Calculated properties

compound & symmetry & case & method & result & experiment \\
\hline
Na2AgIn3 & Fmm2, orthorhombic & NSP calculation & r2SCAN+rVV10 & mass per unit volume 5.81 g cm⁻³; cohesive energy per atom 2.38 eV/atom; D(EF) 0.343 per eV per atom & - \\
Pd3Te2 & Cmcm, orthorhombic & - & DFT-r2SCAN & mass per unit volume 9.62 g cm⁻³; signed distance to the hull of all other phases (positive above) 63 meV per atom; cohesive energy per atom 3.70 eV/atom; D(EF) 0.52 per eV per atom & density = 9.87 g/cm³ (Rh3Te2 type, X-ray density, X-ray diffraction) \\